Calculated properties

At the r²SCAN+rVV10 level, the reaction Hf-O + H2S → Hf-SH + H-O of one molecule with one Hf-O bond in HfSiO₄ (amorphous) (at one 2.07 Å bond picked as typical, with the attacked Hf bonded to 6 O, and the leaving O to 1 Si and 2 Hf at angles of 100° and 141° to the bond) (remark: a learned potential made the glass) shows a theoretical Γ-point band gap of the cell before the molecule is introduced of 4.64 eV and a theoretical HOMO–LUMO gap of the reactant-complex cell at Γ of 3.99 eV.
At the B3LYP-D4/C-PCM level, the first intermediate in the aqueous cleavage of the Si-N bond of SiF₃-N(CH₃)₂ (a cluster model of SiCN) by water (3 further explicit waters, in pure water, associative path; at this point: adduct) shows a silicon–nitrogen separation along the bond to the leaving group of 1.737 Å, a silicon–oxygen distance in the new bond of 1.757 Å and a bond angle between the newly attached and departing groups of 119 degrees.
According to r²SCAN+rVV10, polar Pca2₁ Hf₀.₂₅Zr₀.₇₅O₂ containing Y on 6.25% of cation sites together with compensating O-site vacancies on 1.56% of O sites (stress-free, one quasi-random Zr23Hf7Y2O63 cell, uniform polarization reversal with the polar and spacer layers swapping roles) has a transition-state cell volume normalized per cation site of 34.07 Å³ and a theoretical band gap (at the transition state) of 4.1 eV.
According to PBEsol on HSE06 geometries, Ag on Si's site in 3C-SiC [F-43m] (3C polytype, charge -2, spin 1/2, about C3v symmetry, nucleus: C with 3 Si at 1.80 to 1.81 Å and 1 Ag at 2.15 Å, 3.51 Å from the atom with the most spin, mean of 3 alike) (remark: a mean over unlike nuclei or directions) has a ¹³C Fermi contact term a of 3.12 MHz, a b(¹³C) (where A∥ = a + 2b) of 5.26 MHz and a Voronoi spin population of the atom of 0.062 electrons.
According to LDA on PBEsol geometries, vacancies created by randomly removing Al atoms in AlRu [Pm-3m, #221] (6.1 per 100 lattice sites, or 12% of the Al sites, begun with parallel moments) (remark: relaxed without spin) has a mean absolute value of the on-site magnetic moments mi of 0.00 μ_B and a maximum magnitude of the on-site magnetic moment of 0.00 μ_B.
According to r²SCAN, Rh replacing Hf in ordered Hf₀.₅Zr₀.₅O₂ [Pc, #7] (net spin 0 μB at charge -1 and 1 μB at charge -2) (remark: this method missed its lab check) has a transition level ε(−/2−) measured from the VBM of 2.88 eV and a transition level ε(−/2−) measured down from the CBM of 1.58 eV.
According to r²SCAN, an O atom (bonded to 4 Zn; 3.97 Å from the defect) at interstitial H (charge -1; as a hydroxyl; nearest metals Zn at 2.5 Å, Zn at 2.5 Å, Zn at 2.5 Å, Zn at 2.8 Å and Ga at 3.2 Å) in amorphous In-Ga-Zn oxide (In:Ga:Zn = 1:1:4) (remark: not checked against measurements; a learned potential made the glass; it may ionize in a larger cell; metals trap two of the electrons, and in HSE06 such forms are almost never as stable as charge +1; without the cell's charged background, about 0.2 eV higher per unit of positive charge; with the core hole its sign may differ) has an O 1s BE shift (initial state only) vs. mean O BE of the defect-free film of 0.33 eV and a defect-induced initial-state shift in the O 1s binding energy of the same atom of 0.23 eV.
According to r²SCAN+rVV10, the reaction O-H* + SiH3(NiPr2) → O-SiH3* + HNiPr2 (first ligand exchange) on hydroxylated bixbyite Y₂O₃(111) with 3.1 bridging OH/nm² (1.94 nm² cell) has a zero-point vibrational contribution to the activation energy out of the adsorbed precursor state of -0.05 eV, a ΔE_ZPE of the TS with respect to the separated reactants of 0.01 eV, a ZPE shift of the initial-state adsorption energy (before reaction) of 0.06 eV and a ΔZPE of reaction (separated reactants → separated products) of 0.04 eV.
According to PBEsol on rescaled r²SCAN geometries, a freestanding 1.16-nm-thick (110)-oriented thin film of Ta₂Si [I4/mcm, #140] (11 atomic layers, both faces Ta-terminated and cut 0.75 Å above the next Si layer) (remark: not checked against measurements) has an energy per atom relative to the bulk crystal at 0 K (excess atoms referenced to diamond-structure Si) of 0.366 eV per atom and a surface energy per nominal area at 0 K (excess atoms referenced to diamond-cubic Si) of 2.15 J/m^2.
According to r²SCAN+rVV10, an N atom (in C2H6N; bonded to 2 C, and to C of the surface) of reacted SiMe3(NMe2) (split into C3H9Si (on O) and C3H9N (with CH3 from the slab, with no bond to the surface)) on low-cristobalite SiO₂(101) covered with OCH₃ at an areal density of 4.9 nm⁻² (coverage 0.61 per nm²) (remark: other products may be lower) has a bond distance R(N–C) of 1.45 Å, a distance from adsorbate N to the bonded surface C atom of 1.45 Å and a height z (z = 0 at the top heavy atom of the adsorbate-free surface) of 2.1 Å.
At the PBEsol on HSE06 geometries level, Zn on Al's site next to Zn on Al's site in wurtzite AlN [P63mc] (charge -1, spin 1/2, about Cs symmetry, nucleus: Al with 4 N at 1.87 to 1.91 Å, 4.36 Å from the atom with the most spin, mean of 2 alike) shows a ²⁷Al CQ of 3.18 MHz and a Voronoi spin population of the atom of 0.002 electrons.
According to r²SCAN+rVV10, a bilayer of H-MoSTe (Te-Mo-S from the bottom) on H-MoSTe (S-Mo-Te from the bottom) in AbA BcB stacking (sites lettered from the bottom, anions in capitals) (remark: not checked against measurements) has a Γ-point valence band edge referenced to the upper vacuum level of -6.072 eV, a projected weight of the highest-energy valence band state on layer 1 from the bottom of 39 %, a projected weight of the highest-energy valence band state on layer 2 from the bottom of 61 %, a vacuum-aligned CBM at fractional position 0.59 along Γ→K (top-side vacuum reference) of -5.040 eV, a contribution of layer 1 from the bottom to the conduction band minimum of 57 % and a contribution of layer 2 from the bottom to the conduction band minimum of 43 %.
At the ωB97M-V/SMD//B3LYP-D4 with no outer waters level, [Fe(CN)₂(H₂O)₄]+ in aqueous media (octahedral, doublet, ligand bound by 2 C; ligand, in any protonation state: cyanide) shows an IAO net charge q(Fe) of 1.31 e, an average net charge per CN ligand from IAO population analysis of -0.56 e, an average H2O ligand charge (IAO) of 0.21 e, a max q_IAO(H) of 0.457 e and a spin population on Fe of 1.07.
According to LDA on r²SCAN+rVV10 geometries, a t-HfO₂ (001) slab in vacuum (P42/nmc, 6 cation layers) (indexed on a 3.6 × 3.6 × 5.2 Å cell, at +3% biaxial strain, bare) (remark: not checked against measurements) has a ΔE_bulk of the parent crystal at the same strain vs. the strain-free m-phase (P21/c) of 277.2 meV per cation.
At the HSE06-D3(BJ)//r²SCAN+rVV10 level, the etch step (*Ge)2(*GeH)Ge(OH) + HCl(g) → (*Ge)(*GeH)GeCl(OH) + *GeH (HCl breaking the Ge-Ge back bond) on Ge(100)-(2×1), with one OH and one H on each dimer, and every OH on the same side of the row (at the Ge that starts bonded to O at 1.80, Ge at 2.44, Ge at 2.45 and Ge at 2.52 Å, whose 2.45 Å bond breaks, 1.28 nm² cell) (remark: its k-points omit Γ, so the gap may be too wide; the saddle covers only a later part of the step) shows a theoretical gap between the highest occupied and lowest unoccupied levels of the thin slab at the TS, including surface states of 1.67 eV.
At the r²SCAN+rVV10 level, a single Os adatom on Ru(0001) (remark: this method missed its lab check on metal adatoms) shows a ΔE_ads from the free atom (negative = exothermic) of -6.435 eV.
According to r²SCAN+rVV10, the band of the bend of OH bonded to Mo and Zn (mixed with the Mo-O stretch of OH bonded to Mo and Zn; the lower in wavenumber of 2 such; one mode per cell) at the reacting site after the step O-H* + MoO2Cl2 → O-MoO2Cl* + HCl on ZnO(0001) (wurtzite, hydroxylated, bridging OH 5.6/nm²) (1.1 nm² cell) (remark: the slab has an unscreened polarization field; the product may have lower forms) has a participation of the named motion in the band of 63 %.
According to r²SCAN on r²SCAN+rVV10 geometries, a surface Al atom (bonded to 4 O, and to O of the adsorbate; 1.1 Å below the adsorbate-free surface's top heavy atom) beside intact adsorbed acetic acid on bare amorphous Al2O3 (coverage 0.90 per nm²) (remark: one small patch, and a learned potential made the glass; at best metastable, as a reacted form is lower) has a ground-state QTAIM charge of Al of 2.49 e and a QTAIM charge of Al in the presence of the core hole, including the hole's charge of 2.96 e.
At the r²SCAN level, Sb-substituted Zn₂SnO₄ (P₄₁₂₂) (3.12% Zn-site substitution, [Sb] = 7.7×10²⁰ cm⁻³) (periodic array of neutral dopants, site beside 4 O, at the undoped r2SCAN lattice, site symmetry 2, no spin-orbit coupling) (remark: the same calculation in HSE06 missed its lab check) shows a theoretical ΔEg (undoped host, same electron density, jellium background) of -0.010 eV, an upward shift of the absorption onset energy (pristine host, same electron density, uniform neutralising background) of 0.955 eV, a m*_opt (undoped host + jellium, same electron concentration) of 0.398 mₑ and a bare plasma energy of the jellium-doped host at the same electron density of 1.63 eV.
At the PBEsol on r²SCAN geometries level, amorphous Ni₆₀Nb₄₀ with one added B atom (relaxed from the largest voids, mean over sites) (remark: not checked against measurements; a learned potential made the glass) shows a solution energy referenced to bulk B of -0.95 eV and a solution energy at the transition state of the lowest-barrier hop (bulk B reference) of 0.06 eV.
According to r²SCAN, a Ga atom (bonded to 5 O; 2.96 Å from the defect) at an O vacancy holding two H (charge 0; as two H on metals; the missing O was bonded to 2 Ga and 1 Zn; nearest metals Ga at 1.6 Å, Ga at 2.1 Å, Zn at 2.1 Å, Ga at 3.2 Å and In at 3.5 Å) in amorphous In-Ga-Zn oxide (In:Ga:Zn = 10:1:1) (remark: not checked against measurements; a learned potential made the glass; includes a lasting rearrangement of the glass; with the core hole its sign may differ) has a Ga 1s BE shift (initial state only) vs. mean Ga BE of the defect-free film of -0.03 eV and a defect-induced initial-state shift in the Ga 1s binding energy of the same atom of -0.17 eV.
According to harmonic transition-state theory on r²SCAN+rVV10//rev-vdW-DF2, the reaction Ir(cod)(Cp)* → Ir(cod)* + (Cp)* on Ir(211) precovered with 7.7 NH per nm² (1.82 nm² cell, cod: 1,5-cyclooctadiene) (remark: the same calculation in rev-vdW-DF2 missed its lab check on clean surfaces' barriers; a lower path may have been missed; DFT didn't follow the whole path; may be too fast, as any rise to the separated fragments isn't counted) has a log₁₀ of the reaction probability per gas-surface collision at 300 °C, without blocking by the layer of -10.5.
According to r²SCAN+rVV10, W replacing Sb in antimonselite (Sb₂Se₃) (on the 4c site with 5 Se neighbours at a mean 2.84 Å) (remark: this charge state isn't settled) has a QTAIM charge of the W atom with the defect in the +3 charge state of 1.48 e, a QTAIM charge of the W atom with the defect in the +2 charge state of 1.40 e, a QTAIM charge of the W atom with the defect in the 0 charge state of 1.22 e, a QTAIM charge of the W atom with the defect in the -1 charge state of 1.27 e and a QTAIM charge of the W atom with the defect in the -2 charge state of 1.25 e.
At the HSE06 on r²SCAN geometries level, an O atom (bonded to 3 In and 1 Ga; 3.78 Å from the defect) at an O vacancy with one H 3.6 Å away (charge -1; as H on metal; the missing O was bonded to 2 In and 1 Zn; the metals nearest to the vacant site are In at 1.6 Å, In at 2.1 Å, In at 2.2 Å, Zn at 2.6 Å and Zn at 3.1 Å) in non-crystalline In–Ga–Zn oxide with [In]:[Ga]:[Zn] = 3:1:1 (remark: such values missed their lab check; a learned potential made the glass; it may ionize in a larger cell; metals trap two of the electrons, and in HSE06 such forms are almost never as stable as charge +1; the sign means little, as η is near 1) shows a ¹⁷O quadrupole coupling C_Q (eQV_zz/h) of -2.69 MHz.